{"compound": "RhCoNiAl", "space_group": "I-4m2, No. 119", "system": "neutral rhodium vacancy, 32 atoms per supercell", "method": "DFT (r2SCAN)", "N(E) within ~0.4 eV of E_F [states/eV per atom]": 0.700, "spin polarization near E_F [%]": -52.40, "total magnetic moment per cell [μB]": 20.75, "highest spin moment of any atom [μB]": 1.907}
{"compound": "CoNi3Cu2Al6", "space_group": "Amm2, No. 38", "system": "neutral nickel vacancy (site 1 of 3), 24 atoms per supercell", "method": "hybrid DFT (HSE06)", "N(E) within ~0.4 eV of E_F [states/eV per atom]": 0.273}